Computed values

With r²SCAN, we obtain for Zr5GaS8 in C2/m a closest Zr–S contact distance of 2.55 Å and a closest Ga–S contact distance of 3.49 Å.
Calculations on LaRu2GaC in Cmcm with r²SCAN yield a closest Ru–C contact distance of 1.86 Å, a closest Ru–Ga contact distance of 2.57 Å and a closest La–C contact distance of 2.81 Å.